* Se2Sn3Te (space group #164), Cl-on-Te substitution, 1 in 4: PET-OMAD-S (machine-learned potential) ΔE_sub -0.51 eV
* GeMoSi (space group #107), Re-on-Mo substitution, 1 in 9: PBEsol ΔE_sub 0.72 eV